Si(111), with one H on each top Si atom, etch step (*Si)SiH2F + HCl(g) → *SiH + SiH2ClF(g) (HCl breaking the last Si-Si back bond), 1.15 nm² cell | HSE06-D3(BJ)//r²SCAN+rVV10 (remark: not checked against measurements) | reactant adsorption energy before reaction (negative means binding) -0.25 eV | overall reaction energy, separated reactants to separated products -0.63 eV | ΔE from separated reactants to adsorbed products, prior to desorption -0.88 eV | desorption energy of the volatile product 0.26 eV